{"compound": "FeB2O4", "space_group": "C2/c", "method": "HSE06", "remark": "not the ground state", "Fe-site bond length averaged over the 6 nearest neighbours [angstrom]": 2.172}